DFT results

Within r²SCAN + one-dimensional multiphonon theory with HSE06 coupling, Zn on Al's site in alpha-Al2O3 (space group R-3c) (net spin 2 μB at charge +1 and 1 μB at charge 0) (remark: the carrier changes its orbital on the way; a real capture probably passes through an excited state; such values missed their lab check badly, and real capture can be far faster) is found to have a σ$_{p}$ (direct multiphonon, 300 K, q = 0) of 2.9e-16 cm².